{"formula": "TiRhPdCu", "sg": "Pmmm", "xc": "r²SCAN", "resistivity times mean free path along worst axis [×10⁻¹⁶ Ω m²]": 38.0}